Calculated properties

crystal; space group; functional; magnetization M [μB/atom]
Cs2RbZrCl6; R-3m, no. 166; r2SCAN+rVV10; 0.10
K3VSi2O7; Cmcm, no. 63; r2SCAN+U; 0.00
LaFeGe2O7; P21/c, no. 14; r2SCAN+U; 0.00
Pt3Ag; P4/mmm, no. 123; r2SCAN meta-GGA; 0.00
Ti13Co8Al9; R3m, no. 160; r2SCAN meta-GGA; 0.06
NbMnNi14; P4/mmm, no. 123; r2SCAN meta-GGA; 0.69
TaMnB4; P6/mmm; r2SCAN meta-GGA; 0.48
Ni4Pt3; I4/mmm, no. 139; r2SCAN meta-GGA; 0.56